r²SCAN run on Ti (P63/mmc), free-standing 1.03 nm diameter [2-1-10] nanowire, 14 atoms per repeat (remark: this method missed its lab check on elements' work functions; magnetic here, unlike the bulk, perhaps spuriously) finished: WF = 3.79 eV
r²SCAN run on PtSi (platinum monosilicide) (Pnma), freestanding 1.79 nm (001) film, atomic layers: 24, termination: Si on Pt (both surfaces), as-cut outer layer spacing: 0.66 Å (remark: this method missed its lab check on elements' work functions) finished: WF = 4.85 eV
r²SCAN run on TaP (tantalum monophosphide) (I41md), freestanding 0.57 nm (001) film, 4 atomic layers thick, inequivalent surfaces, Ta-terminated top covered by an ordered fluorine overlayer at 9 atoms nm⁻² (remark: this method missed its lab check on elements' work functions) finished: work function Φ averaged over both faces = 5.49 eV
rev-vdW-DF2 run on N adatom layer on the (100) face of rhodium, surface cell area 1.16 nm² (remark: the surface itself rearranges) finished: work function Φ at 8.6 nm⁻² = 5.64 eV, average Bader charge per adsorbate at a coverage of 8.6 nm⁻² = -0.75 e, work function Φ at 10.3 nm⁻² = 5.89 eV, average Bader charge per adsorbate at a coverage of 10.3 nm⁻² = -0.71 e, work function Φ at 12.0 nm⁻² = 6.04 eV, average Bader charge per adsorbate at a coverage of 12.0 nm⁻² = -0.72 e
rev-vdW-DF2 run on C adatom layer on the (100) face of iridium, surface cell area 1.19 nm² finished: work function Φ at 6.7 nm⁻² = 5.70 eV, average Bader charge per adsorbate at a coverage of 6.7 nm⁻² = -0.59 e
rev-vdW-DF2 run on N,N'-dimethylacetamidinate on RuAl(110) with mixed Al–Ru termination, 1.01 nm² cell, Me-amd: N,N'-dimethylacetamidinate (remark: the surface itself rearranges; at best metastable in rev-vdW-DF2; a forced packing, past saturation) finished: work function Φ at 4.9 nm⁻² = 3.02 eV, average Bader charge per adsorbate at a coverage of 4.9 nm⁻² = -0.63 e
PBEsol on rescaled r2SCAN geometries run on Ni2Al3 (P-3m1), freestanding [2-1-10]-oriented nanowire, 0.66 nm in diameter,, wire stoichiometry Al6Ni4, 10 atoms in the 1D unit cell (remark: this method missed its lab check on elements' work functions) finished: WF = 4.27 eV
RPBE on rescaled r2SCAN geometries run on TiSi2 (titanium disilicide) (Fddd), freestanding 0.87 nm (111) film, a < b < c setting, 14 atomic layers, Si-terminated on both faces with the cut 0.28 Å above the next Si layer, ordered Cl adlayer of 4.4 atoms/nm² on the top face (remark: this method missed its lab check on elements' work functions) finished: work function Φ averaged over both faces = 4.83 eV
RPBE on rescaled r2SCAN geometries run on Cu2Al3 (P-3m1), freestanding 0.2 nm (11-20) film, thickness of 1 atomic plane (remark: this method missed its lab check on elements' work functions) finished: WF = 4.17 eV
rev-vdW-DF2//r2SCAN+rVV10 run on H-covered NbN(100) at a coverage of 1.3 H atoms/nm², starting from the clean surface, 0.78 nm² surface cell finished: work function (WF) = 4.05 eV, work function change relative to the unmodified surface = 0.49 eV
PBEsol on rescaled r2SCAN geometries run on Pd2Al3 (P-3m1), free-standing 0.44 nm diameter [10-10] nanowire, 7 atoms per repeat, as Al4Pd3 (remark: this method missed its lab check on elements' work functions; partly reconstructed from the ideal cut; run without spin, though it may be magnetic) finished: WF = 3.82 eV
RPBE on rescaled r2SCAN geometries run on Os2Al3 (I4/mmm), freestanding [100]-oriented nanowire, 1.5 nm in diameter,, wire stoichiometry Al24Os16, 40 atoms in the 1D unit cell (remark: this method missed its lab check on elements' work functions) finished: WF = 4.06 eV
r2SCAN+rVV10 run on S adsorbed on clean Cu(100), coverage 11.8 nm⁻², 1.01 nm² surface cell (remark: a rebuilt layer, which a real surface needn't reach; this method missed its lab check on level shifts) finished: work function (WF) = 5.44 eV, work function change relative to the unmodified surface = 0.84 eV
RPBE//r2SCAN+rVV10 run on H adsorbed on clean Mo(100), coverage 7.6 nm⁻², 0.79 nm² surface cell (remark: r2SCAN+rVV10 missed its lab check on level shifts; r2SCAN+rVV10's magnetism here may be an artefact) finished: work function (WF) = 4.54 eV, work function change relative to the unmodified surface = 0.63 eV
r²SCAN run on MoSi2 (moly disilicide) (I4/mmm), freestanding 1.19 nm (101) film, 12 atomic layers thick, terminated on each side by Si 0.99 Å above the next Mo plane before relaxation, ordered top-side F adsorption at 7.4×10¹⁴ atoms/cm² (remark: this method missed its lab check on elements' work functions) finished: work function Φ averaged over both faces = 4.93 eV
r²SCAN run on TiN (titanium mononitride) (Fm-3m), freestanding 1.06 nm (100) film, 5 layers of atoms, upper face decorated with ordered fluorine adatoms at an areal density of 5.6 nm⁻² (remark: this method missed its lab check on elements' work functions) finished: work function Φ averaged over both faces = 4.17 eV